{"compound": "Cs2AgSb", "space_group": "Cmcm", "method": "HSE06", "atomic volume [Å3/atom]": 43.2}
{"compound": "Na2 Pt1 Se2", "space_group": "Cmc2₁", "system": "under uniaxial strain of +2.4% in the [010] direction, other dimensions fixed", "method": "r2SCAN+rVV10", "theoretical direct band gap [eV]": 1.642}
{"compound": "In2Al3PAs4", "space_group": "I-4m2", "system": "+1.2% shear strain between [001] and [100]", "method": "HSE06", "theoretical band gap [eV]": 1.78}
{"compound": "Li3 P1 Se3 Te1", "space_group": "Cm", "method": "r2SCAN", "remark": "without LO-TO splitting", "top zone-centre optical mode [cm^-1]": 426}
{"compound": "Li1 Na1 Te1", "space_group": "P4/nmm", "method": "PBEsol", "modulus of rigidity (Hill average) [GPa]": 14.95, "isotropic Young's modulus in the Voigt–Reuss–Hill (VRH) scheme [GPa]": 37.40, "elastic stiffness coefficient c11 [GPa]": 52.51, "elastic stiffness coefficient c12 [GPa]": 6.85, "elastic stiffness coefficient c13 [GPa]": 16.12}
{"compound": "B2 Fe1 In1 O6", "space_group": "R3̄", "system": "uniaxial strain ∥ [112̄0]: -2%", "method": "r2SCAN", "remark": "not the ground state", "maximum site-projected spin moment [Bohr magnetons]": 4.122, "strain energy Es [meV/atom]": 3.333, "uniaxial stress (+ tensile, − compressive) [GPa]": -5.463}
{"compound": "Cd1 Na1 Te2 Tl1", "space_group": "C2/m", "method": "TPSSh", "theoretical band gap [eV]": 1.65}
{"compound": "HfCuSn", "space_group": "F-43m", "method": "HSE06", "elastic stiffness coefficient c44 [GPa]": 56.84, "Poisson's ratio from the Hill-averaged bulk and shear moduli": 0.284, "isotropic aggregate VP [km/s]": 4.378, "polycrystalline transverse sound velocity [km/s]": 2.404, "θD from the mean sound velocity [K]": 295.9}
{"compound": "Hg2 Si1 Te4", "space_group": "I4̄2m", "method": "HSE06", "theoretical band gap [eV]": 1.39}
{"compound": "AgTlTe", "space_group": "Pnma", "system": "+1.6% biaxial strain in the (001) plane, other dimensions held", "method": "HSE06", "theoretical direct band gap [eV]": 1.215, "strain energy Es [meV/atom]": 3.356, "mean in-plane stress (negative in compression) [GPa]": 1.116}
{"compound": "Ca1 Co1 H6 Li1", "space_group": "F4̄3m", "method": "HSE06", "theoretical band gap [eV]": 4.50}
{"compound": "ordered MgGe₀.₅Sn₀.₅", "space_group": "I4/mmm", "method": "r2SCAN", "theoretical density [g/cm^3]": 4.722, "mean nearest-neighbour distance [Å]": 3.063, "unit cell dimension a [Å]": 4.514, "lattice parameter c [Å]": 8.280, "average Ge-site bond length (12 nearest neighbors) [Å]": 3.106}